antipolar orthorhombic HfO2 (space group 61, Pbca) with Y occupying 12.5% of cation sites and compensating vacancies on 3.12% of O sites, dopant layers filling adjacent cation planes in turn along the polar phase's c axis (no external stress, supercell composition Hf28Y4O62) was studied in r2SCAN+rVV10, where its mean Bader charge on Y atoms equals 2.25 e, its mean Bader charge on Hf atoms equals 2.72 e and its mean Bader charge on O atoms equals -1.37 e.